Calculated properties

Crystal, Space group, System, Theory, Remark, Electron work function [eV]
HfMoN2, "Pnma, orthorhombic", "(100) face, 8.1 Å thick", PBEsol, doubtful: the cell's symmetry or starting geometry may have kept it from a lower structure, 4.5